alpha-cristobalite SiO<sub>2</sub> (101) surface carrying 4.9 × 10¹⁴ single silanols/cm², band of the Si-O stretch of OH bonded to Hf and Si (mixed with the motion of the slab's own bonds; one mode per cell) at the reacting site after the step O-H* + Hf(OMe)4 → O-Hf(OMe)3* + MeOH, 1.6 nm² cell by GGA-PBEsol (remark: the product may have lower forms) -> d<sub>avg</sub> of the bonds involved in the stretching mode 1.672 Å
otherwise H-passivated (110) surface of Si, band of the Si-H stretch of SiH bonded to three Si (2 modes per cell) at the reacting site before the step SiH3* → SiH* + H2(g) (at two bonded surface atoms (Ge-SiH3 and Ge-H)), 1.3 nm² cell by r2SCAN+rVV10 -> d<sub>avg</sub> of the bonds involved in the stretching mode 1.494 Å, bond-projected interatomic force constant in Cartesian coordinates 15.8 eV/Å²